Q: What does r²SCAN give for the C-decorated Σ5(001) twist GB in fcc-Cu (interstitial dopant, areal concentration 1.56×10¹⁸ m⁻²) (remark: the solute changed the boundary's structure)?
A: The shortest carbon-copper distance is 2.05 angstrom, the Q_Bader of solute C is -1.06 e and the segregation-induced normal expansion of the grain boundary, relative to the undecorated boundary is 0.06 angstrom.